Calculated properties

| Compound | Symmetry | System | Functional | Remark | Result | lab value |
|---|---|---|---|---|---|---|
| tetragonal MgVO2 | #123 | - | r2SCAN+U | - | formation enthalpy -2.57 eV per atom | - |
| orthorhombic LiWSbO6 | #60 | - | DFT-r2SCAN | - | r2SCAN electronic dielectric constant 3.88 | - |
| MgNi2H3 | I4/mmm | - | DFT-r2SCAN | - | first-step weight loss due to H2 release 0.70 % | - |
| triclinic Al2RuVO6 | #1 | - | r2SCAN+U | - | V/N 9.3 Å³/atom | - |
| rhombohedral Sr2Y2CP2 | #166 | - | DFT-r2SCAN | - | formation enthalpy -0.85 eV per atom | - |
| rhombohedral MgHf2Ta2C2 | #166 | - | DFT-r2SCAN | - | calculated band gap Eg 0.00 eV | - |
| monoclinic CrTiF8 | #4 | - | r2SCAN+U+rVV10 | the magnetic order is undecided | net magnetic moment μ 0.20 μB per atom | - |
| KAlBi | Immm | - | DFT-r2SCAN | - | formation enthalpy -0.21 eV per atom | - |
| monoclinic BiGaCl6 | #8 | - | DFT-HSE06 | - | calculated band gap Eg 4.14 eV | - |
| monoclinic InGe3N3 | #6 | - | DFT-r2SCAN | - | V/N 15.5 Å³/atom | - |
| MgW2MoN6 | Cmcm | - | DFT-r2SCAN | the magnetic order is undecided | net magnetic moment μ 0.13 μB per atom | - |
| L12 triiron aluminide | #221 | - | revTPSS | - | maximum local magnetic moment 2.37 Bohr magnetons; magnetization 1.72 T; abs(P(EF)) 36 %; magnetic energy difference ΔE = E_other − EFM (lowest-energy other order) 96 meV per magnetic atom | Fe3Al (Fm-3m): ordered moment = 2.14 μB (for Fe, Fe I site), saturation magnetisation = 1.4 T |
| Mg4TeSe3 | R3m | - | r2SCAN+rVV10 | - | crystallographic density Dx 3.45 g/cc; energy above the lowest-energy combination of other phases 37 meV/atom; atomisation energy per atom 3.56 eV per atom | - |
| orthorhombic Ce2CrN3 | #71 | - | DFT-r2SCAN | - | V/N 13.6 Å³/atom | - |
| LiSr3OsO6 | C2 | - | DFT-r2SCAN | - | maximum local magnetic moment 1.39 Bohr magnetons; magnetization 0.00 T; magnetic energy difference ΔE = E_other − EFM (lowest-energy other order) -11 meV per magnetic atom | - |
| rhombohedral CaMgTe2 | #166 | ion: Mg, by: vacancy, directions: 1 | a search for hops corrected in HSE06 (with a learned potential, which alone relaxed some or all structures) | - | V_Mg hopping barrier E_mig for the easiest percolating pathway at the HSE06 level 0.80 eV | - |
| monoclinic SrFeAlTiN2(100) surface | #11 | - | DFT-PBEsol | - | γ_surf 1.34 J/m^2 | - |
| orthorhombic Na4Li7Cu3SnTe9 | #20 | - | HSEsol | - | crystallographic density Dx 4.49 g/cc | - |
| tetragonal Cr7N | #129 | - | DFT-r2SCAN | - | formation enthalpy -0.21 eV per atom | - |
| monoclinic Al3O4(OH) | #9 | compare: mixture | BEEF-vdW | - | E_f (BEEF-vdW) -2.643 eV per atom; BEEF-vdW ensemble standard deviation of the formation energy 0.328 eV per atom; uncertainty in the energy above the competing-phase mixture 5 meV/atom; ensemble probability of stability against decomposition into its competing phases 0.00 % | - |
| Mo9Si | C2/m | - | DFT-r2SCAN | - | crystallographic density Dx 9.69 g/cc; energy above the lowest-energy combination of other phases 94 meV/atom; atomisation energy per atom 5.57 eV per atom; density of states at the Fermi level 0.61 per eV per atom | - |
| tetragonal In3NbS6 | #119 | - | r2SCAN+rVV10 | - | crystallographic density Dx 4.53 g/cc; energy above the lowest-energy combination of other phases 103 meV/atom; atomisation energy per atom 4.13 eV per atom; density of states at the Fermi level 0.22 per eV per atom | - |
| cubic BaMn3Se4 | #215 | - | DFT-r2SCAN | - | V/N 29.6 Å³/atom | - |
| orthorhombic BaSn2O5 | #19 | - | DFT-r2SCAN | - | formation enthalpy -2.21 eV per atom | - |